First-principles data

ordered BeZn$_{1.5}$Cd$_{0.5}$Se$_2$Te (P1, #1) by r2SCAN meta-GGA → lattice constant a 6.988 Å, lattice constant b 7.019 Å, lattice constant c 7.022 Å, density 5.290 g/cm³, mean distance to the nearest neighbour 2.373 Å, mean distance from Se to its 4 nearest neighbours 2.437 Å
BeCd4Se3Te2 (Imm2) by PET-OMat-S (machine-learned potential) → volume 29.5 Å³ per atom
ordered CdSe$_{0.25}$Te$_{0.75}$ (Pm, #6), -1.5% biaxial strain in the (001) plane, other dimensions held by r2SCAN meta-GGA → lowest optical phonon at the zone centre (negative if imaginary) 24.40 cm⁻¹
Ge$_{13}$C (I$\bar{4}$m2, #119) by r2SCAN meta-GGA → energy of formation 0.20 eV per atom
LaNi4Zn2 (I4/mmm) by r2SCAN meta-GGA → lattice constant a 6.253 Å, lattice constant c 5.065 Å, density 8.460 g/cm³, mean distance to the nearest neighbour 2.485 Å
Cd$_5$HgSSe$_5$ (R3, #146) by HSE06 hybrid DFT → volume 28.5 Å³ per atom
Ba2NiGe (R3m), on the lattice of Ba2PdGe by r2SCAN meta-GGA → mean distance to the nearest neighbour 2.964 Å, mean distance from the Ni site to its 3 nearest neighbours 2.617 Å
Ga3Al2P2Sb3 (R3m), on the lattice of Ga3Al2As2Sb3 by HSE06 hybrid DFT → lowest optical phonon at the zone centre (negative if imaginary) 39.62 cm⁻¹